DFT results

Crystal & Space group & System & Method & Remark & Result & lab value \\
\hline
ordered WTe$_{0.25}$S$_{1.75}$ & Pm & - & HSE06+D3(BJ) & - & calculated E$_g$ 0.00 eV & - \\
B1 magnesium telluride & - & - & HSE06 & - & lattice parameter along the a axis 5.929 Å; calculated density 4.840 g/cm3; mean nearest-neighbor separation 2.965 Å; mean interatomic distance between tellurium and its 6 nearest neighbouring atoms 2.965 Å & MgTe (wurtzite, P63mc): density 3.85 g/cm³ \\
BeCd$_3$Te$_4$(100) surface & I-42m & 15.7 Å thick film & PBEsol & - & electron affinity 4.73 eV & - \\
Ca$_3$Mg$_3$In$_2$ & P-62m & neutral vacant indium site (Va$_{\mathrm{In}}$), supercell size: 24 atoms, reference: pure elements & rev-vdW-DF2 & doubtful: it includes the strain energy of another functional's geometry & defect formation enthalpy ΔH$_f$ 1.32 eV & - \\
Ru2PtCuAl2 & P4/mmm & - & PBEsol+DMFT & - & long-time d-shell moment in the paramagnet (maximum over sites) 0.223 μB; max. d-shell μ$_{inst}$ 1.466 μB; QP mass enhancement 1.249 & - \\
HfSn$_3$S$_2$Se$_6$ & P2/m & substitutional phosphorus impurity at the sulfur site (P$_{\mathrm{S}}$), 1/4 substitution & r2SCAN+D3(BJ) & - & net magnetic moment of the simulation cell (spin only) 0.927 μB; largest atomic spin magnetic moment 0.435 μB & - \\
AA-stacked graphite (carbon) & - & neutral lattice vacancy (Va$_{\mathrm{C}}$), supercell size: 72 atoms, reference: pure elements & rev-vdW-DF2 & doubtful & defect formation enthalpy ΔH$_f$ 7.97 eV & C (graphite, P63/mmc): vacancy formation energy 7 eV \\
UNi2In & Fm-3m & Zr substituting for U, 1 in 8 & rVV10 & - & density of electronic states g(E) within roughly 0.4 eV on either side of the Fermi level 1.481 states/eV per atom & - \\
TiTaMoRu & F-43m & - & HSE12s & - & density of electronic states g(E) within roughly 0.4 eV on either side of the Fermi level 0.619 states/eV per atom & - \\
BaGaTaO$_5$ & C2/c & - & r2SCAN+D3(BJ) & - & calculated E$_g$ 3.98 eV & - \\
SrPtIn & P2$_1$3 & - & r2SCAN & - & formation enthalpy -0.80 eV/atom & - \\
Y$_2$ScAs$_2$ & P4/mbm & substitutional antimony impurity at the arsenic site (Sb$_{\mathrm{As}}$), 1/12 substitution & HSE06 & - & density of electronic states g(E) within roughly 0.4 eV on either side of the Fermi level 0.585 states/eV per atom & - \\
SrLaIr & P3m1 & neutral antisite lanthanum on the iridium sublattice (La$_{\mathrm{Ir}}$), 27 atoms/cell & r2SCAN+SOC & - & density of electronic states g(E) within roughly 0.4 eV on either side of the Fermi level 0.697 states/eV per atom & - \\
CuHgSI & Pna2$_1$ & neutral antisite copper on the sulfur sublattice (Cu$_{\mathrm{S}}$), 32 atoms/cell & r2SCAN & - & net magnetic moment of the simulation cell (spin only) 1 μB; largest atomic spin magnetic moment 0.095 μB & - \\
SrAuBi(11-20) surface & P6$_3$mc & 7.2 Å thick film & LDA & - & electron affinity 3.58 eV & - \\
Zr$_4$NbPd$_3$ & - & (110) surface slab, roughly 7 Å in thickness, outermost Pd sites occupied by Pt & HSE06 & - & workfunction 4.02 eV & - \\